Relaxed structures from a DFT study of interstitial P in Al8SbAs7 (F-43m)

They can include metastable forms and reference structures, such as a clean host or a free molecule. Learned potentials proposed many of the starting structures, and made any amorphous part.

A periodic cell (Al64As56PSb8, atomic moments summing to 0.4 μB), relaxed in r2SCAN:
129
Lattice="-11.485 0 11.485 0 11.485 11.485 -11.485 11.485 0" pbc="T T T"
Sb -0.008 0.004 0.004
As -2.873 2.875 0.007
As -8.615 8.625 0.013
As -2.874 0.007 2.873
As -5.734 2.871 2.873
As -0.014 2.874 2.876
As -2.873 5.738 2.87
As -8.607 5.75 2.867
As -8.645 11.469 2.892
Al -4.311 4.314 4.313
Al -7.17 7.176 4.31
Al -10.07 10.041 4.313
Al -12.918 12.916 4.315
As -2.875 2.871 5.74
As -5.741 5.744 5.747
As -14.346 8.61 5.749
As -8.604 8.619 5.733
As -2.889 8.632 5.747
Sb -17.225 11.479 5.744
As -11.485 11.483 5.743
As -8.607 2.865 5.752
Sb -11.468 5.749 5.75
Sb -0.029 5.76 5.763
As -8.696 14.377 5.819
Al -7.171 4.309 7.178
Al -9.964 7.239 7.24
Al -4.312 7.18 7.179
Al -12.896 10.042 7.16
Al -7.219 10.012 7.211
Al -10.083 12.91 7.203
Al -15.726 12.967 7.236
Al -12.999 15.737 7.248
As -8.616 0.01 8.623
As -14.343 5.747 8.612
As -8.605 5.732 8.623
As -2.889 5.749 8.631
As -11.475 8.606 8.61
As -5.744 8.614 8.616
As -0.013 8.622 8.62
As -14.331 11.462 8.591
As -8.602 11.491 8.606
As -2.88 11.485 8.611
As -17.23 14.344 8.612
As -11.478 14.369 8.611
As -5.747 14.364 8.616
As -8.625 17.233 8.627
Al -10.07 4.31 10.041
Al -12.897 7.158 10.046
Al -7.217 7.21 10.013
Al -15.752 9.956 9.959
Al -9.959 9.974 9.976
Al -12.93 12.956 9.95
Al -15.742 15.713 9.997
Al -4.313 10.052 10.052
Al -18.644 12.906 10.064
Al -7.17 12.917 10.051
Al -10.054 15.799 10.06
Al -12.922 18.661 10.057
As -17.178 11.331 11.331
As -14.265 14.362 11.427
As -8.641 2.89 11.467
Sb -17.224 5.743 11.48
As -11.482 5.743 11.482
As -14.331 8.59 11.465
As -8.602 8.602 11.492
As -2.88 8.609 11.484
Sb -11.457 11.465 11.47
As -5.742 11.483 11.485
As -8.608 14.358 11.478
Sb -17.229 17.175 11.54
As -11.486 17.231 11.489
Al -15.499 12.645 12.64
Al -12.914 4.315 12.915
Al -10.082 7.199 12.912
Al -7.171 10.049 12.917
Al -18.642 10.067 12.911
Al -4.311 12.916 12.915
Al -12.886 15.786 12.929
Al -10.05 18.663 12.915
Al -15.725 7.235 12.969
Al -12.933 9.948 12.961
Al -21.482 12.983 12.982
Al -9.974 12.967 12.971
Al -7.23 15.734 12.978
Al -15.738 18.721 12.989
Al -12.987 21.476 12.979
Al -18.808 15.765 13.052
As -17.551 13.472 13.471
As -17.229 8.61 14.346
As -11.482 20.099 14.348
As -8.691 5.816 14.379
As -11.478 8.608 14.371
As -14.268 11.43 14.362
As -8.608 11.474 14.362
As -11.458 14.353 14.356
As -14.323 17.239 14.351
As -17.233 20.099 14.365
P -17.603 15.052 15.062
Al -12.998 7.246 15.738
Al -15.743 9.999 15.713
Al -7.23 12.977 15.735
Al -9.973 15.74 15.742
Al -12.955 18.731 15.737
Al -15.726 21.472 15.738
Al -10.056 10.057 15.801
Al -12.887 12.925 15.789
Al -18.808 13.053 15.77
Al -21.511 15.752 15.752
Al -18.666 18.675 15.814
Al -15.673 15.963 15.965
As -8.626 8.625 17.233
Sb -17.23 11.539 17.178
As -11.485 11.487 17.233
As -14.32 14.349 17.239
As -17.225 17.321 17.322
Al -12.924 10.058 18.661
Al -10.051 12.914 18.664
Al -15.738 12.99 18.72
Al -12.957 15.735 18.731
Al -18.665 15.811 18.675
Al -21.485 18.729 18.731
Al -15.78 18.696 18.698
Al -18.729 21.484 18.725
As -11.482 14.348 20.097
As -17.241 20.078 20.079
Al -12.986 12.981 21.476
Al -15.725 15.738 21.472
Al -18.728 18.725 21.487
Al -21.48 21.481 21.482

A periodic cell (Al64As56PSb8, charge +3), relaxed in r2SCAN:
129
Lattice="-11.485 0 11.485 0 11.485 11.485 -11.485 11.485 0" pbc="T T T"
As -2.841 5.741 2.898
As -5.743 8.597 2.876
Al -13.101 12.748 4.125
Al -4.357 4.348 4.249
Al -7.176 7.153 4.295
Al -9.999 9.994 4.256
As -2.904 2.895 5.736
As -5.752 5.727 5.748
As -8.614 8.584 5.741
As -11.483 11.416 5.74
Sb -5.729 11.468 5.747
Sb -11.48 14.308 5.739
As -2.83 8.565 5.753
Al -7.194 4.288 7.163
Al -9.995 7.2 7.23
Al -4.341 7.196 7.15
Al -7.196 9.931 7.211
Al -12.967 9.995 7.225
Al -15.761 12.935 7.283
Al -13.02 16.015 7.278
Al -9.867 12.747 7.359
As -5.758 2.865 8.612
As -8.615 5.716 8.609
As -11.484 8.585 8.611
As -5.731 8.594 8.626
As -0.011 8.565 8.573
As -14.372 11.45 8.63
As -2.865 11.459 8.607
As -5.735 14.332 8.615
As -11.479 14.38 8.647
As -8.641 17.225 8.583
As -2.941 5.832 8.684
As -8.498 11.364 8.725
Al -10.062 4.289 10.031
Al -12.93 7.153 10.049
Al -7.245 7.211 9.978
Al -10.012 9.931 10.028
Al -4.3 10.046 10.043
Al -18.662 12.884 10.047
Al -13.025 12.935 10.019
Al -15.751 15.693 10.008
Al -15.815 10.016 10.072
Al -7.13 12.924 10.094
Al -9.992 15.833 10.1
Al -12.892 18.681 10.084
As -8.612 2.866 11.465
As -11.476 5.728 11.472
As -14.349 8.596 11.482
As -8.597 8.593 11.492
As -2.882 8.594 11.474
As -17.226 11.472 11.483
Sb -11.477 11.467 11.495
As -5.741 11.453 11.483
Sb -0.004 11.468 11.471
As -14.355 14.35 11.501
As -8.609 14.331 11.49
As -2.873 14.332 11.477
Sb -17.227 17.224 11.485
As -11.491 17.211 11.495
Sb -5.742 17.214 11.484
As -8.619 20.081 11.485
Al -12.975 4.349 12.867
Al -10.074 7.198 12.882
Al -18.638 10.017 12.895
Al -7.181 10.045 12.924
Al -21.425 12.936 12.948
Al -15.79 12.884 12.919
Al -4.351 12.925 12.872
Al -12.906 15.773 12.937
Al -10.037 18.637 12.918
Al -12.953 21.417 12.938
Al -15.727 7.234 12.982
Al -12.986 9.955 13.002
Al -9.992 12.964 12.997
Al -18.702 15.692 12.96
Al -7.239 15.732 12.981
Al -15.72 18.696 12.988
As -2.982 11.364 14.241
As -11.487 2.894 14.32
As -8.54 5.833 14.282
As -5.749 8.593 14.341
As -20.08 11.45 14.337
As -11.472 8.565 14.394
As -14.35 11.47 14.359
As -8.616 11.459 14.359
As -11.489 14.333 14.364
As -5.747 14.332 14.351
As -17.207 14.35 14.355
As -14.352 17.2 14.358
As -8.617 17.211 14.361
As -11.483 20.069 14.356
Al -15.708 9.955 15.724
Al -18.69 12.935 15.683
Al -7.254 12.965 15.734
Al -9.99 15.707 15.732
Al -21.43 16.018 15.688
Al -12.972 18.685 15.738
Al -12.894 7.139 15.815
Al -10.057 10.046 15.799
Al -12.914 12.896 15.797
Al -15.773 15.774 15.804
Al -18.626 18.682 15.816
Al -15.77 21.416 15.755
P -11.483 5.744 17.226
As -8.652 8.565 17.214
As -11.483 11.474 17.225
Sb -5.753 11.467 17.22
As -14.346 14.334 17.221
As -8.621 14.333 17.231
As -20.062 14.379 17.23
As -17.215 17.213 17.219
Sb -11.483 17.194 17.226
As -14.353 20.07 17.226
Al -21.558 18.624 18.636
Al -12.909 10.047 18.651
Al -10.054 12.896 18.656
Al -15.713 12.965 18.718
Al -12.977 15.708 18.72
Al -18.61 15.834 18.717
Al -15.791 18.638 18.673
Al -18.745 21.44 18.728
As -11.479 14.334 20.089
As -14.349 17.212 20.092
As -17.225 20.081 20.091
As -20.102 22.955 20.092
Al -21.467 21.44 21.45
Al -12.976 12.965 21.455
Al -15.729 15.732 21.471
Al -18.726 18.719 21.469

A periodic cell (Al64As56PSb8, charge +2, atomic moments summing to 0.5 μB), relaxed in r2SCAN:
129
Lattice="-11.485 0 11.485 0 11.485 11.485 -11.485 11.485 0" pbc="T T T"
Sb -0.005 0.006 0.005
As -8.604 8.62 0.015
As -8.612 5.75 2.886
As -11.473 8.621 2.886
As -5.747 8.611 2.873
As -8.607 11.48 2.871
Al -4.441 4.332 4.152
Al -12.835 12.848 4.204
Al -7.183 7.186 4.313
Al -10.035 10.049 4.311
As -2.971 2.75 5.509
Sb -5.731 0.025 5.743
As -5.759 5.728 5.735
As -8.61 8.617 5.744
As -11.48 11.479 5.742
Sb -11.487 5.742 5.752
As -14.358 8.612 5.757
As -2.849 8.592 5.758
Sb -5.727 11.463 5.758
As -8.577 14.335 5.757
P -2.395 4.964 5.873
Al -10.009 12.881 7.142
Al -7.2 4.316 7.17
Al -9.993 7.24 7.233
Al -4.305 7.158 7.159
Al -12.914 10.045 7.172
Al -7.23 9.978 7.245
Al -15.752 12.992 7.304
Al -12.743 15.982 7.844
As -8.603 0.015 8.617
As -11.481 2.871 8.614
As -5.745 2.915 8.631
As -14.357 5.747 8.615
As -8.618 5.743 8.612
As -17.225 8.623 8.614
As -11.488 8.617 8.612
As -5.726 8.596 8.61
As -14.333 11.497 8.616
As -8.61 11.478 8.621
As -2.881 11.478 8.616
As -5.753 14.348 8.621
As -8.616 17.204 8.628
As -0.032 8.65 8.663
As -11.37 14.277 8.728
As -14.425 17.381 8.881
Al -10.049 4.306 10.042
Al -12.921 7.179 10.04
Al -7.239 7.237 9.982
Al -9.987 9.975 9.992
Al -15.802 10.069 10.047
Al -4.319 10.052 10.049
Al -18.649 12.92 10.059
Al -7.172 12.908 10.056
Al -12.996 12.955 10.058
Al -15.765 15.701 10.103
Al -10.001 15.81 10.143
Al -12.874 18.766 10.219
As -8.599 2.879 11.473
As -11.483 5.744 11.46
Sb -5.766 5.779 11.532
As -14.355 8.633 11.455
As -8.61 8.602 11.494
As -17.223 11.491 11.489
Sb -11.463 11.465 11.504
As -5.752 11.468 11.479
As -14.345 14.346 11.547
As -8.608 14.326 11.505
As -2.88 14.343 11.47
As -11.468 17.233 11.539
Sb -5.756 17.22 11.471
As -2.904 8.666 11.553
Al -12.922 4.309 12.857
Al -10.059 7.162 12.898
Al -15.762 7.275 12.925
Al -7.182 10.047 12.921
Al -18.65 10.059 12.922
Al -15.8 12.897 12.948
Al -4.318 12.906 12.885
Al -10.032 18.677 12.947
Al -12.994 9.99 12.977
Al -21.445 12.969 12.953
Al -9.994 12.969 13.011
Al -18.728 15.721 13.002
Al -7.27 15.748 12.963
Al -12.909 15.801 12.965
Al -15.739 18.734 13.033
Al -12.964 21.493 13.01
As -11.486 2.871 14.299
As -14.378 5.743 14.269
As -11.472 8.612 14.337
As -2.896 11.485 14.35
As -5.809 14.312 14.287
As -8.626 5.752 14.372
As -5.774 8.622 14.39
As -14.351 11.476 14.374
As -8.624 11.453 14.375
As -17.219 14.354 14.368
As -11.484 14.351 14.38
As -14.355 17.229 14.382
Al -13.013 7.259 15.665
Al -15.728 9.973 15.737
Al -18.692 12.95 15.732
Al -7.266 12.972 15.737
Al -21.414 15.62 15.677
Al -9.991 15.738 15.747
Al -12.971 18.728 15.747
Al -10.077 10.049 15.808
Al -12.921 12.916 15.808
Al -15.79 15.79 15.808
Al -18.661 18.644 15.823
Al -15.732 21.468 15.751
As -8.653 8.586 17.238
As -11.488 11.487 17.238
As -14.355 14.354 17.231
As -8.622 14.35 17.24
Sb -22.892 17.202 17.157
As -17.217 17.226 17.238
Al -12.924 10.072 18.664
Al -10.057 12.917 18.67
Al -15.734 12.982 18.723
Al -12.981 15.732 18.726
Al -18.636 15.796 18.665
Al -15.794 18.661 18.672
Al -18.725 21.48 18.73
Al -21.478 18.77 18.849
Al -12.977 12.974 21.464
Al -15.736 15.734 21.466
Al -18.72 18.737 21.479
Al -21.451 21.499 21.498

A periodic cell (Al64As56PSb8, charge -1), relaxed in r2SCAN:
129
Lattice="-11.485 0 11.485 0 11.485 11.485 -11.485 11.485 0" pbc="T T T"
Sb -0.004 0.007 0.006
As -2.877 2.875 0.005
As -8.612 8.614 0.005
As -2.876 0.001 2.879
As -5.733 2.871 2.872
As -0.009 2.875 2.877
As -8.601 5.749 2.865
As -2.87 5.738 2.871
As -11.465 8.622 2.872
As -8.607 11.499 2.891
Al -4.305 4.311 4.313
Al -7.167 7.18 4.311
Al -10.045 10.065 4.313
Al -12.915 12.916 4.31
As -8.6 2.864 5.75
Sb -11.442 5.743 5.742
As -5.738 5.744 5.745
As -14.305 8.622 5.749
As -8.599 8.625 5.742
As -11.492 11.477 5.741
As -14.355 14.352 5.743
Sb -0.009 5.743 5.752
As -2.874 8.621 5.752
As -8.659 14.351 5.793
Al -7.166 4.311 7.179
Al -9.966 7.247 7.248
Al -4.307 7.179 7.18
Al -7.223 10.011 7.241
Al -12.893 10.06 7.177
Al -10.082 12.912 7.166
Al -15.73 12.97 7.241
Al -12.978 15.732 7.247
As -11.464 2.872 8.623
As -14.303 5.742 8.626
As -8.598 5.739 8.626
As -2.874 5.748 8.624
As -11.47 8.618 8.623
As -5.732 8.62 8.62
As -0.016 8.622 8.623
As -20.095 11.489 8.617
As -14.343 11.478 8.622
As -8.61 11.503 8.612
As -2.878 11.491 8.616
As -11.484 14.35 8.622
As -17.226 14.353 8.62
As -8.673 17.2 8.646
As -17.209 8.724 8.727
Al -7.221 7.239 10.01
Al -9.962 9.997 9.998
Al -7.153 12.948 10.024
Al -12.962 12.976 9.986
Al -15.729 15.73 10.004
Al -10.043 4.313 10.067
Al -12.894 7.175 10.062
Al -15.786 10.105 10.105
Al -4.306 10.062 10.063
Al -18.667 12.925 10.061
Al -10.078 15.805 10.066
Al -12.919 18.668 10.061
As -11.492 5.738 11.48
As -14.344 8.617 11.481
As -8.61 8.608 11.504
As -17.247 11.476 11.481
Sb -11.47 11.48 11.489
As -5.754 11.484 11.488
As -14.335 14.342 11.481
As -20.09 14.372 11.5
As -8.605 14.359 11.468
Sb -17.222 17.219 11.508
As -11.479 17.238 11.482
As -14.362 20.097 11.495
Al -15.769 12.844 12.844
Al -12.915 4.309 12.917
Al -10.08 7.168 12.913
Al -18.67 10.059 12.927
Al -4.31 12.913 12.915
Al -12.863 15.785 12.882
Al -10.048 18.665 12.913
Al -15.73 7.238 12.974
Al -12.964 9.981 12.981
Al -7.154 10.021 12.95
Al -21.475 12.986 12.987
Al -9.956 12.971 12.971
Al -7.225 15.735 12.966
Al -18.718 15.75 13.032
Al -15.727 18.705 13.004
Al -12.979 21.479 12.985
As -17.179 14.226 14.228
As -14.336 11.479 14.347
As -11.462 14.341 14.345
As -14.254 17.221 14.305
As -8.666 5.791 14.352
As -17.227 8.618 14.355
As -11.485 8.616 14.357
As -8.605 11.468 14.361
As -17.218 20.051 14.41
Al -15.529 15.568 15.581
Al -12.978 7.24 15.739
Al -15.729 10.002 15.732
Al -18.717 13.031 15.748
Al -7.224 12.967 15.735
Al -21.474 15.738 15.74
Al -9.967 15.723 15.723
Al -12.938 18.718 15.739
Al -15.726 21.459 15.748
Al -10.077 10.067 15.804
Al -12.86 12.878 15.787
Al -18.637 18.612 15.899
As -17.562 16.362 16.365
As -8.681 8.65 17.202
Sb -17.222 11.507 17.22
As -11.477 11.479 17.24
As -14.246 14.294 17.227
Sb -17.223 22.953 17.237
P -17.63 18.016 18.013
Al -18.633 15.894 18.613
Al -12.919 10.061 18.668
Al -10.046 12.913 18.664
Al -15.726 13.001 18.707
Al -12.936 15.739 18.716
Al -21.482 18.733 18.732
Al -18.733 21.45 18.72
Al -15.68 18.818 18.824
As -17.219 14.406 20.054
Al -12.98 12.987 21.478
Al -15.725 15.745 21.462
Al -18.732 18.72 21.451
Al -21.479 21.482 21.481
Sb -17.224 17.236 22.955

A periodic cell (Al64As56PSb8, charge -1), relaxed in r2SCAN:
129
Lattice="-11.485 0 11.485 0 11.485 11.485 -11.485 11.485 0" pbc="T T T"
As -2.855 0.014 2.866
As -5.735 2.88 2.863
As -2.867 5.732 2.893
As -8.612 5.771 2.863
As -11.443 8.653 2.862
As -7.799 10.591 3.166
P -9.382 12.282 3.304
Al -4.319 4.318 4.322
Al -7.187 7.223 4.305
Al -9.99 10.113 4.282
Al -12.887 12.918 4.317
Sb -5.733 0.007 5.726
As -2.868 2.874 5.736
Sb -11.481 5.756 5.742
As -5.757 5.761 5.738
Sb -0.011 5.75 5.739
As -14.343 8.617 5.736
As -2.897 8.637 5.741
As -8.654 8.598 5.794
As -11.505 11.457 5.787
Sb -5.768 11.534 5.765
As -8.605 14.433 5.841
Al -7.176 4.322 7.164
Al -4.319 7.186 7.172
Al -7.252 9.996 7.236
Al -12.926 10.066 7.191
Al -10.067 12.935 7.175
Al -15.726 12.986 7.231
Al -12.985 15.742 7.239
Al -9.988 7.229 7.278
As -5.747 2.88 8.598
As -8.609 5.728 8.623
As -2.879 5.757 8.614
As -11.5 8.613 8.621
As -5.742 8.622 8.617
As -14.351 11.488 8.606
As -8.625 11.499 8.621
As -2.864 11.482 8.623
As -11.495 14.364 8.624
As -5.749 14.365 8.621
As -8.632 17.215 8.606
Al -10.056 4.322 10.028
Al -12.912 7.177 10.035
Al -7.235 7.239 9.991
Al -15.763 10.045 9.999
Al -10 9.998 9.988
Al -18.657 12.909 10.012
Al -7.18 12.922 10.05
Al -12.993 12.99 9.995
Al -15.739 15.739 9.988
Al -4.31 10.054 10.051
Al -10.066 15.803 10.056
Al -12.92 18.668 10.052
As -8.595 2.898 11.419
As -17.186 11.472 11.39
As -14.35 2.87 11.481
As -11.49 5.747 11.469
As -14.344 8.606 11.459
As -8.621 8.614 11.487
As -2.865 8.624 11.484
Sb -11.495 11.492 11.487
As -5.741 11.489 11.482
As -14.381 14.352 11.498
As -8.616 14.366 11.48
Sb -17.227 17.23 11.49
As -11.494 17.235 11.49
Al -18.478 9.802 12.628
Al -12.972 4.373 12.903
Al -10.057 7.169 12.915
Al -7.175 10.056 12.91
Al -15.831 12.896 12.914
Al -4.304 12.92 12.915
Al -21.623 13.191 12.867
Al -12.932 15.801 12.912
Al -10.045 18.681 12.905
Al -15.657 7.17 12.952
Al -12.992 9.994 12.975
Al -9.996 12.989 12.975
Al -18.727 15.725 12.977
Al -7.238 15.75 12.976
Al -15.727 18.724 12.978
Al -12.961 21.487 12.979
As -11.609 2.999 14.341
As -17.121 8.494 14.303
As -11.487 8.614 14.349
As -14.378 11.486 14.35
As -8.622 5.735 14.354
As -5.747 8.617 14.352
As -8.616 11.484 14.35
As -17.28 14.305 14.352
As -11.497 14.364 14.353
As -14.361 17.221 14.367
Al -12.993 7.254 15.742
Al -15.791 10.005 15.721
Al -18.849 12.98 15.749
Al -7.236 12.987 15.724
Al -21.481 15.717 15.747
Al -9.994 15.755 15.719
Al -12.953 18.746 15.713
Al -15.719 21.479 15.722
Al -10.059 10.056 15.786
Al -12.935 12.919 15.781
Al -15.83 15.765 15.776
Al -18.66 18.65 15.786
As -8.617 8.609 17.209
As -11.496 11.488 17.213
As -14.37 14.351 17.217
As -8.618 14.367 17.216
As -17.228 17.22 17.22
Al -12.934 10.06 18.649
Al -10.058 12.924 18.635
Al -15.783 18.655 18.626
Al -15.734 12.979 18.743
Al -12.985 15.735 18.697
Al -18.664 15.827 18.693
Al -21.482 18.722 18.717
Al -18.711 21.471 18.694
As -11.505 8.62 20.08
As -8.61 11.491 20.059
As -11.483 14.357 20.08
As -14.357 17.229 20.084
As -17.21 20.087 20.065
Al -18.706 18.674 21.403
Al -21.467 21.477 21.426
Al -12.966 12.972 21.47
Al -15.727 15.722 21.463
As -20.112 20.014 22.839
Sb -17.216 17.218 22.951
Sb -22.941 22.958 22.951

A periodic cell (Al32As28PSb4, charge -1), relaxed in r2SCAN with forces of up to 0.21 eV/Å left:
65
Lattice="0 11.485 0 -11.485 0 0 0 0 11.485" pbc="T T T"
As -8.701 2.859 0.024
Al -1.639 4.455 1.287
Al -4.345 1.4 1.421
Al -10.094 7.203 1.407
Al -7.19 9.998 1.422
Al -7.267 4.234 1.47
Al -4.304 7.243 1.461
Al -1.545 9.989 1.464
Al -10.105 1.507 1.564
P -0.855 2.517 2.123
As -8.559 5.846 2.812
As -0.031 8.62 2.846
As -8.62 11.405 2.813
As -5.778 2.86 2.856
As -2.95 5.792 2.867
As -5.771 8.589 2.851
As -2.959 11.404 2.877
As -10.646 2.491 3.756
Al -1.461 1.443 4.194
Al -7.31 1.478 4.215
Al -1.532 7.262 4.222
Al -4.307 9.939 4.24
Al -4.347 4.298 4.293
Al -7.172 7.208 4.313
Al -10.085 10.051 4.303
Al -9.726 4.505 4.43
As -2.883 2.862 5.687
As -5.767 5.739 5.739
Sb -0.043 5.783 5.732
As -8.642 8.61 5.735
As -2.914 8.598 5.746
As -0.09 11.424 5.739
Sb -5.782 11.477 5.705
As -8.506 2.881 5.865
Al -10.109 1.42 7.125
Al -4.265 1.471 7.193
Al -1.512 4.227 7.196
Al -7.128 4.315 7.248
Al -10.023 7.235 7.234
Al -4.338 7.164 7.162
Al -7.267 10 7.225
Al -1.46 10.007 7.178
As -5.771 2.82 8.613
As -0.035 2.859 8.594
As -8.648 5.725 8.611
As -2.894 5.732 8.578
As -5.773 8.607 8.594
As -0.036 8.584 8.605
As -8.665 11.481 8.595
As -2.898 11.462 8.591
Al -4.316 4.235 9.919
Al -1.528 1.475 9.991
Al -10.102 4.295 10.047
Al -7.272 7.225 9.973
Al -1.473 7.172 10.024
Al -10.029 9.957 9.96
Al -4.353 10.055 10.03
Al -7.25 1.415 10.068
As -2.993 2.862 11.396
Sb -5.775 5.724 11.447
As -2.915 8.605 11.446
As -0.035 5.774 11.454
As -8.635 8.602 11.455
Sb -0.001 11.446 11.458
As -5.793 11.462 11.467

A periodic cell (Al64As56PSb8, charge +1), relaxed in r2SCAN:
129
Lattice="-11.485 0 11.485 0 11.485 11.485 -11.485 11.485 0" pbc="T T T"
Sb -5.748 5.748 0.001
As -2.868 0.055 2.862
As -5.746 2.893 2.876
As -2.871 5.745 2.873
As -8.623 5.757 2.873
As -5.748 8.612 2.874
As -8.628 11.446 2.872
Al -4.312 4.328 4.311
Al -7.174 7.178 4.309
Al -10.066 10.043 4.316
Al -12.904 12.946 4.314
As -2.874 2.885 5.736
As -8.624 8.598 5.742
As -11.496 11.483 5.731
As -8.614 14.352 5.738
Sb -5.769 0.063 5.789
As -8.613 2.907 5.781
As -5.745 5.753 5.75
As -2.87 8.611 5.756
Sb -5.742 11.461 5.761
Al -12.935 10.046 7.141
Al -7.159 4.337 7.199
Al -4.313 7.182 7.171
Al -7.257 9.988 7.238
Al -10.059 12.918 7.159
Al -12.953 15.736 7.21
Al -9.981 7.238 7.267
Al -15.724 13.01 7.259
As -11.464 2.886 8.627
As -2.854 5.75 8.589
As -14.357 5.753 8.614
As -11.51 8.616 8.601
As -5.726 8.633 8.627
As -14.367 11.459 8.596
As -8.62 11.5 8.608
As -17.232 14.374 8.643
As -11.481 14.352 8.604
As -11.491 20.096 8.622
As -8.564 5.759 8.694
Al -15.636 15.687 9.948
Al -15.799 10.038 10.046
Al -10.018 10.008 9.963
Al -4.328 10.144 10.009
Al -12.969 12.942 9.954
Al -7.197 12.965 10.026
Al -10.052 15.808 10.026
Al -12.907 18.632 10.033
Al -10.045 4.309 10.082
Al -12.92 7.176 10.055
Al -7.224 7.347 10.056
Al -18.662 12.903 10.059
As -2.831 8.728 11.396
Sb -11.477 0.013 11.479
As -14.355 2.892 11.491
As -11.476 5.754 11.486
As -14.354 8.612 11.48
As -8.644 8.676 11.517
As -17.229 11.466 11.475
Sb -11.489 11.485 11.488
As -5.762 11.552 11.459
As -20.116 14.318 11.489
As -14.348 14.293 11.48
As -8.631 14.381 11.474
Sb -17.188 17.121 11.465
As -11.489 17.219 11.478
As -8.617 20.088 11.491
Al -12.819 15.657 12.841
Al -12.913 4.329 12.917
Al -10.058 7.181 12.927
Al -18.66 10.042 12.913
Al -7.335 10.288 12.879
Al -15.803 12.865 12.925
Al -4.324 12.959 12.911
Al -10.059 18.657 12.911
Al -16.019 19.448 12.854
Al -15.734 7.239 12.979
Al -12.976 9.984 12.981
Al -21.485 12.967 13.003
Al -10.023 13.023 12.966
Al -18.737 15.654 12.999
Al -7.246 15.746 12.978
Al -12.965 21.532 12.996
P -16.244 17.46 13.834
As -8.576 5.754 14.325
As -11.498 20.099 14.341
As -11.483 2.892 14.357
As -11.477 8.615 14.364
As -5.991 9.008 14.419
As -14.346 11.476 14.367
As -8.712 11.591 14.396
As -17.234 14.266 14.371
As -11.472 14.333 14.392
As -14.125 16.879 14.51
Al -12.978 7.238 15.736
Al -15.733 9.983 15.738
Al -18.747 12.925 15.75
Al -7.251 13.024 15.747
Al -21.449 15.748 15.719
Al -9.985 15.748 15.743
Al -18.6 18.661 15.742
Al -12.985 18.746 15.727
Al -10.057 10.053 15.812
Al -12.914 12.89 15.822
Al -15.739 21.602 15.762
Al -15.803 15.64 15.884
Sb -11.462 5.75 17.213
As -17.206 17.216 17.217
Sb -11.501 17.226 17.24
As -20.076 20.083 17.201
As -14.407 20.103 17.184
As -11.476 11.474 17.255
As -14.341 14.274 17.303
Al -18.668 15.81 18.643
Al -12.92 10.052 18.669
Al -10.048 12.926 18.672
Al -12.988 15.723 18.742
Al -15.802 18.649 18.656
Al -21.466 18.738 18.711
Al -18.727 21.465 18.716
Al -15.755 12.957 18.76
As -14.341 11.502 20.1
As -17.242 14.382 20.088
As -20.1 17.229 20.085
As -17.222 20.09 20.088
As -20.099 22.966 20.098
Al -12.975 13.005 21.485
Al -15.739 15.746 21.474
Al -18.723 18.72 21.468
Al -21.471 21.473 21.481

A periodic cell (Al32As28PSb4, charge +1), relaxed in r2SCAN:
65
Lattice="0 11.485 0 -11.485 0 0 0 0 11.485" pbc="T T T"
Sb -0.037 0.024 0.011
As -8.627 2.888 0.017
Sb -5.708 5.7 0.012
As -8.631 8.59 0.026
As -2.851 8.596 0.017
As -5.744 11.48 0.032
Al -1.534 4.195 0.565
Al -4.278 1.46 1.446
Al -7.186 10.039 1.438
Al -10.03 1.526 1.488
Al -7.231 4.244 1.515
Al -10.057 7.166 1.478
Al -4.214 7.196 1.492
Al -1.495 9.991 1.516
P -2.066 3.686 2.669
As -8.643 0.01 2.863
As -2.858 0.015 2.886
As -5.724 2.88 2.886
As -8.605 5.749 2.881
As -11.472 8.619 2.882
As -5.733 8.582 2.865
As -11.411 2.806 3.172
As -2.94 5.822 3.183
Al -7.235 1.481 4.232
Al -4.257 9.987 4.231
Al -7.173 7.177 4.329
Al -10.045 10.053 4.328
Al -9.92 4.324 4.364
Al -1.412 7.306 4.368
Al -1.477 1.359 4.456
Al -4.383 4.262 4.46
As -8.609 8.616 5.744
Sb -5.767 11.455 5.722
As -8.606 2.833 5.751
As -5.809 5.741 5.799
Sb -11.466 5.754 5.827
As -2.905 8.618 5.752
As -11.483 11.416 5.796
As -2.91 2.829 5.854
Al -10.041 1.389 7.173
Al -7.236 4.294 7.173
Al -4.349 7.183 7.175
Al -1.444 9.988 7.172
Al -4.31 1.429 7.277
Al -1.504 4.233 7.266
Al -9.963 7.26 7.281
Al -7.241 9.982 7.256
As -11.456 2.848 8.586
As -5.863 2.823 8.563
As -8.588 5.746 8.63
As -2.89 5.765 8.586
As -11.478 8.633 8.629
As -5.753 8.605 8.642
As -2.916 11.359 8.56
As -8.619 11.47 8.641
Al -1.477 1.357 9.809
Al -4.375 4.257 9.813
Al -10.009 4.287 9.995
Al -7.221 7.223 10.034
Al -1.452 7.212 9.996
Al -9.999 9.998 10.031
Al -7.203 1.404 10.093
Al -4.333 10.021 10.094
As -3.07 2.66 11.074
As -11.417 5.805 11.354
